First-principles data

We ran r2SCAN meta-GGA on V_O–2H complex near the interface of a-Al2O3 on a-InGaZnO4 (1.5 Å into the amorphous InGaZnO4 from interface 1) (remark: one site in one model; a nearby site is lower; a lower state of another sort isn't counted; a lower structure may be missing; the passivant doesn't stay bonded at the defect; includes a wider rearrangement of the stack; not checked against measurements) and found that its binding energy (positive if bound) relative to 2 separate atoms of interstitial H 4.7 Å into the amorphous InGaZnO4 (Fermi level at the VBM of amorphous InGaZnO4) is -0.93 eV, its binding energy (positive if bound) relative to 2 separate atoms of interstitial H 4.7 Å into the amorphous InGaZnO4 (Fermi level at mid-gap of amorphous InGaZnO4) is -0.93 eV and its binding energy (positive if bound) relative to 2 separate atoms of interstitial H 4.7 Å into the amorphous InGaZnO4 (Fermi level at the CBM of amorphous InGaZnO4) is -0.93 eV.

When Mo(C6H6)2 adsorbed on W(110), with half a layer of O in threefold hollows (2×1) (coverage 0.88 per nm², intact) is calculated with r²SCAN+rVV10, the deformation energy of the surface is 0.03 eV, the deformation energy of the adsorbate is 0.01 eV, the interaction energy of the deformed adsorbate and surface is -1.30 eV and the nonlocal dispersion term of the adsorption energy is -0.63 eV.

When the Σ5 (310)[001] symmetric tilt grain boundary in β-Sn is calculated with RPBE (remark: not checked against measurements; a lower structure may exist; the work of separation may be too high; may not be converged; may depend on the cell's size; the boundary is a wide layer), the work of separation is 0.46 J/m².

We ran GGA-PBEsol on a substitutional Be atom (Be(Si)) in Si (elemental silicon) (charge -2) and found that its distance from Be to Si (the 4 nearest Si) is 2.19 Å and its stretching force constant between Be and Si (the 4 nearest Si) is 6.0 eV/Å².

When the N_O defect in a-In-Ga-O (In/Ga = 1/2) (at an O site originally bonded to Ga at 1.88 Å, Ga at 1.91 Å, Ga at 1.95 Å) is calculated with HISS (remark: a learned potential made the glass; not checked against measurements, and a related check on crystals missed; one site in one model), the transition level below conduction band (+1/-1) is 1.60 eV and the transition level above valence band (+1/-1) is 2.36 eV.

We ran rev-vdW-DF2 on nickel adatoms on the (111) face of nickel (0.85 nm² cell) and found that its work function (1.2 per nm²) is 4.88 eV, its mean Bader charge per adsorbate (1.2 per nm²) is 0.08 e, its work function (18.9 per nm²) is 5.32 eV and its mean Bader charge per adsorbate (18.9 per nm²) is -0.02 e.

We ran DFT-LDA on wurtzite AlN with Ge on 6.25% of the cation sites and compensating vacancies on 2.08% of the cation sites (stress-free, one quasi-random Al44Ge3N48 cell) (remark: the same calculation in r2SCAN+rVV10 missed its lab check) and found that its optical permittivity perpendicular to c is 4.54 and its optical permittivity along c is 4.76.

We ran RPBE//r²SCAN+rVV10 on the removal of one surface atom as ZrF4(g) on initially bare monoclinic ZrO2(-111), after replacing 3.0 O per nm² by 2 F each (1.33 nm² cell) (remark: not checked against measurements; an upper bound) and found that its removal energy (at the easiest site found, with any ligands taken from the surface) is 2.82 eV.

We ran r²SCAN+rVV10//rev-vdW-DF2 on an adlayer of PhEt on Ru(10-11) (1.59 nm² cell, PhEt: ethylbenzene) (remark: not checked against measurements; at best metastable in rev-vdW-DF2; a forced packing, past saturation) and found that its mean adsorption energy per adsorbate (negative if bound) (3.2 per nm²) is -1.76 eV.

When Re solute at the Σ5(310)[001] STGB in bcc Mo (one solute atom per 0.78 nm²) is calculated with r2SCAN meta-GGA (remark: only its sign was checked against measurements), the Rice-Wang change in the work of separation per solute atom (negative if embrittling) (solute left where the cleavage finds it) is 0.21 eV and the change in the work of separation per area (solute left where the cleavage finds it) is 0.04 J/m².

When cubic Ag2ScAl (space group No. 225) ((111) top surface, current along [10-1], single crystal with fully diffuse surfaces) is calculated with r²SCAN + a Boltzmann size-effect model (remark: not checked against measurements; its bulk resistivity comes from a calculation that missed its lab check), the square-wire resistivity at 295 K (5 nm wide) is 50.6 μΩ cm, the square-wire resistivity at 295 K (10 nm wide) is 33.3 μΩ cm and the square-wire resistivity at 295 K (20 nm wide) is 24.8 μΩ cm.

We ran r2SCAN meta-GGA on an O atom (bonded to 2 In and 2 Zn; 3.93 Å from the defect) at interstitial H (charge -1; as a hydroxyl; nearest metals Ga at 2.2 Å, Zn at 2.2 Å, Ga at 2.5 Å, Zn at 2.6 Å and In at 3.1 Å) in amorphous multicomponent oxide with In, Ga and Zn cations in a mole ratio of 4:2:3 (remark: not checked against measurements; a learned potential made the glass; metals trap two of the electrons, and in HSE06 such forms are almost never as stable as charge +1; includes a lasting rearrangement of the glass; without the cell's charged background, about 0.2 eV higher per unit of positive charge; with the core hole its sign may differ) and found that its initial-state O 1s binding-energy shift (relative to its element's mean in the defect-free film) is -0.21 eV and its initial-state O 1s binding-energy shift (relative to the same atom without the defect) is -0.32 eV.